Calculated properties

crystal & system & functional & remark & result \\
\hline
aqueous-phase reaction between H$_2$O$_2$ and Si(OH)$_2$(OSiH$_3$)$_2$ forming Si(OH)$_2$(OOH)(OSiH$_3$) and SiH$_3$(OH) & non-ionized species at 1 mol·L⁻¹ in pure water, solvent not modeled explicitly & r2SCAN-D4/SMD//B3LYP-D4 & checked against only a few measurements & Gibbs energy of reaction at 25 °C 28.0 kJ/mol \\
hydroxyl-covered (0001) face of alpha-Al$_2$O$_3$ with 15.3 bridged OH groups/nm² & band of the C-C stretch of CH bonded to two C and Hf (mixed with the bend of CH bonded to two C and Hf; the 2nd highest in wavenumber of 4 such; 2 modes per cell) at the reacting site after the step O-H* + Hf(MeCp)2Me(OMe) → O-Hf(MeCp)2(OMe)* + CH4, cell area 1.4 nm² & r2SCAN+rVV10 & such values missed their lab check in r2SCAN+rVV10; the product may have lower forms & harmonic wavenumber (intensity-weighted mean) 1406 cm-1; harmonic wavenumber with D in place of H 1373 cm-1 \\